Calculations on trigonal BaFeSbO$_{6}$ [P312] with HSE06 hybrid DFT yield a threshold energy for strong absorption (10 per micrometer) of 3.326 eV, a R(589 nm) of 15.61 %, a n at 589 nm of 2.307, an optical extinction coefficient at a wavelength of 589 nm of 0.000, a n at 193 nm of 1.380 and an optical extinction coefficient at a wavelength of 193 nm of 0.979. Calculations on orthorhombic Ba$_{3}$SnF$_{2}$ [Cmcm] (under 1 GPa) with GW (G₀W₀@PBEsol) yield a threshold energy for strong absorption (10 per micrometer) of 1.574 eV, a R(589 nm) of 38.76 %, a n at 589 nm of 3.240, an optical extinction coefficient at a wavelength of 589 nm of 1.785, a n at 193 nm of 0.768 and an optical extinction coefficient at a wavelength of 193 nm of 1.047. Calculations on triclinic Sr$_{2}$MgMoO$_{6}$ [P$\bar{1}$] with MS-PBEl yield a threshold energy for strong absorption (10 per micrometer) of 3.095 eV, a R(589 nm) of 18.62 %, a n at 589 nm of 2.518, an optical extinction coefficient at a wavelength of 589 nm of 0.000, a n at 193 nm of 1.715 and an optical extinction coefficient at a wavelength of 193 nm of 0.042. With TASK, we obtain for LiAlSe₂ [Fdd2, #43] a threshold energy for strong absorption (10 per micrometer) of 5.641 eV, a R(589 nm) of 11.65 %, a n at 589 nm of 2.037, an optical extinction coefficient at a wavelength of 589 nm of 0.000, a n at 193 nm of 2.869 and an optical extinction coefficient at a wavelength of 193 nm of 0.905. Calculations on tetragonal InAl$_{4}$As$_{4}$Sb [I$\bar{4}$m2] (under 8 GPa) with DSH yield a threshold energy for strong absorption (10 per micrometer) of 3.416 eV, a R(589 nm) of 26.97 %, a n at 589 nm of 3.160, an optical extinction coefficient at a wavelength of 589 nm of 0.018 and a n at 193 nm of 1.815. Calculations on monoclinic Sr$_{2}$Bi$_{2}$O$_{7}$ [C2/m] with r2SCAN meta-GGA yield a threshold energy for strong absorption (10 per micrometer) of 2.225 eV, a R(589 nm) of 18.36 %, a n at 589 nm of 2.440, an optical extinction coefficient at a wavelength of 589 nm of 0.347, a n at 193 nm of 1.565 and an optical extinction coefficient at a wavelength of 193 nm of 0.354. With M08-HX, we obtain for tetragonal In$_{4}$Al$_{2}$Sb$_{3}$As$_{3}$ [P$\bar{4}$m2] a threshold energy for strong absorption (10 per micrometer) of 3.543 eV, a R(589 nm) of 22.97 %, a n at 589 nm of 2.841, a n at 193 nm of 3.884 and an optical extinction coefficient at a wavelength of 193 nm of 2.732. Calculations on MgTe [Fm-3m] with HSE06 hybrid DFT yield a threshold energy for strong absorption (10 per micrometer) of 3.176 eV, a R(589 nm) of 25.09 %, a n at 589 nm of 3.007, an optical extinction coefficient at a wavelength of 589 nm of 0.000, a n at 193 nm of 2.007 and an optical extinction coefficient at a wavelength of 193 nm of 2.711. Calculations on orthorhombic SrPbGeSe$_{4}$ [Ama2] (sheared by +1.2% between the [100] and [010] axes) with r2SCAN meta-GGA yield a threshold energy for strong absorption (10 per micrometer) of 2.410 eV, a R(589 nm) of 29.83 %, a n at 589 nm of 3.404, an optical extinction coefficient at a wavelength of 589 nm of 0.102, a n at 193 nm of 1.800 and an optical extinction coefficient at a wavelength of 193 nm of 2.001. Calculations on orthorhombic Ba$_{4}$O$_{2}$TeSe [Amm2] with HSE06 hybrid DFT yield a threshold energy for strong absorption (10 per micrometer) of 3.796 eV, a R(589 nm) of 14.70 %, a n at 589 nm of 2.244, an optical extinction coefficient at a wavelength of 589 nm of 0.000, a n at 193 nm of 1.861 and an optical extinction coefficient at a wavelength of 193 nm of 1.361. With DD-r2SCANH, we obtain for monoclinic LuGaCl$_{6}$ [C2] (at the lattice parameters of InGaCl$_{6}$) a threshold energy for strong absorption (10 per micrometer) of 6.910 eV, a R(589 nm) of 7.559 %, a n at 589 nm of 1.758, an optical extinction coefficient at a wavelength of 589 nm of 0.000, a n at 193 nm of 2.055 and an optical extinction coefficient at a wavelength of 193 nm of 0.000. With M05, we obtain for trigonal ScGeIO$_{6}$ [P312] (at the lattice parameters of ScPbIO$_{6}$) a threshold energy for strong absorption (10 per micrometer) of 4.963 eV, a R(589 nm) of 10.91 %, a n at 589 nm of 1.986, an optical extinction coefficient at a wavelength of 589 nm of 0.000, a n at 193 nm of 2.505 and an optical extinction coefficient at a wavelength of 193 nm of 0.681. Calculations on Zn3Pb5Se4Te4 [Cm] with HSE06 hybrid DFT yield a threshold energy for strong absorption (10 per micrometer) of 2.196 eV, a R(589 nm) of 34.30 %, a n at 589 nm of 3.802, an optical extinction coefficient at a wavelength of 589 nm of 0.300, a n at 193 nm of 1.317 and an optical extinction coefficient at a wavelength of 193 nm of 1.819. With HSE06 hybrid DFT, we obtain for SnGeBi4Se8 [R3m] a threshold energy for strong absorption (10 per micrometer) of 1.151 eV, a R(589 nm) of 45.06 %, a n at 589 nm of 4.439, an optical extinction coefficient at a wavelength of 589 nm of 1.654, a n at 193 nm of 0.923 and an optical extinction coefficient at a wavelength of 193 nm of 2.127. With PBEsol0, we obtain for trigonal Zr$_{2}$HfS$_{2}$Se$_{4}$ [P3m1] ((0001) biaxial strain, ε = -0.75%) a threshold energy for strong absorption (10 per micrometer) of 2.613 eV, a R(589 nm) of 29.53 %, a n at 589 nm of 3.380, an optical extinction coefficient at a wavelength of 589 nm of 0.000, a n at 193 nm of 2.613 and an optical extinction coefficient at a wavelength of 193 nm of 1.749. In experiments on BaF2 (CaF2 structure, Fm-3m) at ambient pressure, the refractive index is 1.474 (at 589 nm). Calculations on hexagonal BaF$_{2}$ (under 16 GPa) with r2SCAN+D3(BJ) yield a threshold energy for strong absorption (10 per micrometer) of 8.118 eV, a R(589 nm) of 6.784 %, a n at 589 nm of 1.704, an optical extinction coefficient at a wavelength of 589 nm of 0.000, a n at 193 nm of 1.867 and an optical extinction coefficient at a wavelength of 193 nm of 0.000. With DFT (PBEsol), we obtain for cubic KTaN$_{2}$ [Fd$\bar{3}$m] a threshold energy for strong absorption (10 per micrometer) of 2.387 eV, a R(589 nm) of 26.33 %, a n at 589 nm of 3.105, an optical extinction coefficient at a wavelength of 589 nm of 0.084, a n at 193 nm of 2.082 and an optical extinction coefficient at a wavelength of 193 nm of 0.840. Calculations on In3Ga4AlP8 [Pm] with B1WC yield a threshold energy for strong absorption (10 per micrometer) of 3.200 eV, a R(589 nm) of 27.69 %, a n at 589 nm of 3.221, an optical extinction coefficient at a wavelength of 589 nm of 0.040, a n at 193 nm of 1.996 and an optical extinction coefficient at a wavelength of 193 nm of 2.968. In the lab, Sb2O3 (senarmontite, Fd-3m) shows a refractive index of 2.1 (at 589 nm). With r2SCANh, we obtain for monoclinic Sb$_{2}$O$_{3}$ [C2/m] a threshold energy for strong absorption (10 per micrometer) of 3.176 eV, a R(589 nm) of 20.07 %, a n at 589 nm of 2.623, an optical extinction coefficient at a wavelength of 589 nm of 0.000, a n at 193 nm of 1.752 and an optical extinction coefficient at a wavelength of 193 nm of 1.802. Calculations on monoclinic Al$_{2}$SeSCl$_{2}$ [Pm] with GW (G₀W₀@HSE06) yield a threshold energy for strong absorption (10 per micrometer) of 6.635 eV, a R(589 nm) of 9.617 %, a n at 589 nm of 1.899, an optical extinction coefficient at a wavelength of 589 nm of 0.000, a n at 193 nm of 2.498 and an optical extinction coefficient at a wavelength of 193 nm of 0.053. With HSE06 hybrid DFT, we obtain for monoclinic BaSrLaTaO$_{6}$ [Cm] a threshold energy for strong absorption (10 per micrometer) of 5.940 eV, a R(589 nm) of 10.88 %, a n at 589 nm of 1.985, an optical extinction coefficient at a wavelength of 589 nm of 0.000, a n at 193 nm of 2.852 and an optical extinction coefficient at a wavelength of 193 nm of 0.496. Calculations on orthorhombic Ga$_{4}$PAsSb$_{2}$ [Amm2] (under 1 GPa) with r2SCAN+rVV10 yield a threshold energy for strong absorption (10 per micrometer) of 1.808 eV, a R(589 nm) of 38.86 %, a n at 589 nm of 4.143, an optical extinction coefficient at a wavelength of 589 nm of 0.807, a n at 193 nm of 1.127 and an optical extinction coefficient at a wavelength of 193 nm of 2.560. In the lab, unstrained SiO2 (coesite, C2/c) shows a refractive index of 1.596 (single value). With DFT (PBEsol), we obtain for coesite (SiO$_{2}$) [C2/c] ((100) biaxial strain, ε = -1%) a threshold energy for strong absorption (10 per micrometer) of 7.478 eV, a R(589 nm) of 6.229 %, a n at 589 nm of 1.665, an optical extinction coefficient at a wavelength of 589 nm of 0.000, a n at 193 nm of 1.899 and an optical extinction coefficient at a wavelength of 193 nm of 0.003. With r2SCAN+D3(BJ), we obtain for tetragonal CI$_{4}$ [I$\bar{4}$2m] a threshold energy for strong absorption (10 per micrometer) of 2.406 eV, a R(589 nm) of 20.33 %, a n at 589 nm of 2.565, an optical extinction coefficient at a wavelength of 589 nm of 0.410, a n at 193 nm of 2.071 and an optical extinction coefficient at a wavelength of 193 nm of 0.838.